First-principles data

A zinc atom occupying a gallium lattice site adjacent to a magnesium atom occupying a gallium lattice site in GaAs was studied in HSE06 (remark: Mg_Ga–Zn_Ga(-1) may not be converged), where its E_b for Mg(Ga)′ + Zn(Ga)′ + h⁺ → (Mg(Ga)–Zn(Ga))′ (positive if bound) equals -0.02 eV.